First-principles data

Task: estimate the r2SCAN meta-GGA result for interstitial S in WC in P-6m2 (S takes a site of C and pushes that atom out, under 1 bar each of H2S and H2, if no compound forms) (remark: not checked against measurements).
Answer: log10 of the sulfur solubility (atoms per host atom) at 100 °C -85.6, log10 of the sulfur solubility (atoms per host atom) at 400 °C -48.6 and log10 of the sulfur solubility (atoms per host atom) at 800 °C -31.3